Simulation summary

[r²SCAN ΔSCF on r²SCAN+rVV10 geometries] hydroxylated m-HfO2(-111) slab with 2.3 singly coordinated and 2.3 bridge-bonded OH groups per nm² of surface, C atom (in C10H14IrO4; bonded to O and 2 C; one of 4 alike) of the adsorbed product of the step O-H* + Ir(acac)3 → O-Ir(acac)2* + Hacac, surface coverage 0.76 nm⁻² (remark: not checked against measurements; the product may have lower forms; less sure, as electrons probably drifted into a level that the hole pulls down): core-level C 1s binding-energy shift (relative to C bonded to O and 2 C in gaseous Ir(acac)3) = 0.11 eV, final-state (screening) part of the C 1s shift (relative to C bonded to O and 2 C in gaseous Ir(acac)3) = -0.87 eV